According to DFT-r2SCAN, Bi₃Zn₄Ba₂P (space group C222) (ε_biax = +3% in the (001) plane) has a lowest optical phonon frequency at Γ (imaginary shown as negative) of 27.75 cm^-1.
At the r²SCAN+D4 level, pyrite-type silicon(IV) oxide (space group Pa3̄) (at a pressure of 6 GPa) shows a lowest optical phonon frequency at Γ (imaginary shown as negative) of 351.4 cm^-1, an average electronic part of the relative permittivity of 3.691, a long-wavelength refractive index n∞ averaged over polarisation directions of 1.921 and a signed birefringence (nε − nω) of 0.000. Experimentally, SiO2 (amorphous, fused quartz) at ambient pressure has a refractive index of 1.46 (visible). Experimentally, SiO2 (phase not stated) at ambient pressure has an electronic permittivity of 2.3 (square of refractive index). Experimentally, SiO2 (quartz (amethyst), P3121) at ambient pressure has a size of the birefringence of 0.009 (single crystal).
According to DFT-HSE06, SnAg₂Au₂Sb (space group I4mm) has a lowest optical phonon frequency at Γ (imaginary shown as negative) of 37.65 cm^-1.
At the MACE-MPA-0 (machine-learned potential) level, PbSnCd₂Ge₂P₂As₂ (space group P1) (under biaxial strain of +1.6% in the (100) plane, other dimensions fixed) shows a lowest optical phonon frequency at Γ (imaginary shown as negative) of 30.21 cm^-1.
According to DFT-PBEsol, cubic potassium metatantalate (under +5.4% shear between [001] and [110]) (remark: doubtful: two programs disagree under PBEsol) has a lowest optical phonon frequency at Γ (imaginary shown as negative) of -40.93 cm^-1.
According to DFT-PBEsol, HfTlS₂Cl (space group P2₁/m) (+3% [010] uniaxial strain) has a lowest optical phonon frequency at Γ (imaginary shown as negative) of 26.60 cm^-1.
At the DFT-PBEsol level, antiperovskite Sr3SnO (space group Pm-3m) shows a lowest optical phonon frequency at Γ (imaginary shown as negative) of 85.50 cm^-1.
According to DFT-PBEsol, Ga3AlP2Sb2 (space group Pmm2) has a lowest optical phonon frequency at Γ (imaginary shown as negative) of 50.56 cm^-1.
At the r²SCAN+D3(BJ) level, GaMg₂PN₄ (space group Pmn2₁) (ε_biax = -1.6% in the (001) plane) shows a lowest optical phonon frequency at Γ (imaginary shown as negative) of 155.7 cm^-1, an average electronic part of the relative permittivity of 4.299 and a long-wavelength refractive index n∞ averaged over polarisation directions of 2.073.
At the DFT-PBEsol level, CoNiCuSn2 (space group P3m1) (+2% biaxial strain in the (11-20) plane) shows a lowest optical phonon frequency at Γ (imaginary shown as negative) of 99.35 cm^-1.
At the r²SCAN+rVV10 level, TaNbS₃Se (space group P3m1) shows a lowest optical phonon frequency at Γ (imaginary shown as negative) of 28.14 cm^-1.
At the SevenNet-0 (machine-learned potential) level, AlGa₄Sb₃As₂ (space group Imm2) shows a lowest optical phonon frequency at Γ (imaginary shown as negative) of 47.29 cm^-1.
According to DFT-PBEsol, Mg2NbAg3 (space group P4/mmm) has a lowest optical phonon frequency at Γ (imaginary shown as negative) of 69.76 cm^-1, a phonon-limited basal-plane resistivity at 300 K of 9.055 μΩ cm, a c-axis ρe-ph at 300 K of 23.91 μΩ cm and an electronic MFP λe (T = 300 K) of 11.53 nm.
At the DFT-HSE06 level, AlB2-type titanium diboride (under biaxial strain of +2.4% in the (101̄0) plane, other dimensions fixed) shows a lowest optical phonon frequency at Γ (imaginary shown as negative) of 486.3 cm^-1.
At the MACE-MPA-0 (machine-learned potential) level, Pd₅Ti₃ (space group P4/mmm) shows a lowest optical phonon frequency at Γ (imaginary shown as negative) of 61.81 cm^-1.
At the DFT-r2SCAN level, FeTi₅ (space group P4/mmm) shows a lowest optical phonon frequency at Γ (imaginary shown as negative) of 98.67 cm^-1.